{"compound": "alpha-Ga (001) surface", "system": "13.4 Å film", "method": "PBE", "remark": "doubtful", "density of states within about 0.2 eV of the Fermi level [states/eV per atom]": 0.216}
{"compound": "tetragonal K₂Zn₆O₇ (potassium zinc oxide)", "space_group": "P4₂/mnm", "system": "(100) surface plane, 10.8 Å film", "method": "r2SCAN", "electron affinity [eV]": 3.61}